Simulation summary

Formula & Theory & Remark & Nearest-neighbour distance to Ti at the preferred adsorption site [Å] & Height h at the preferred adsorption site, above the top atom of the clean surface [Å] & Magnitude of the adatom's Hirshfeld magnetic moment (spin only) at the lowest-energy site [μ_B] \\
\hline
a single Ge adatom on Ti(0001) & GGA-PBEsol & the program warned about an electronic state & 2.56 & 1.89 & 0.00 \\